{"compound": "tetragonal germanium(IV) selenide", "space_group": "No. 122", "experiment": "GeSe2 (P21/c): band gap = 2.5 eV (crystalline)", "method": "HSEsol", "calculated smallest valence-to-conduction band gap at the same k-point [eV]": 2.508}
{"compound": "hexagonal NbSSe", "space_group": "No. 186", "system": "isolated sheet, number of layers: 1", "method": "LDA", "remark": "doubtful", "E_vac − E_F [eV]": 5.88}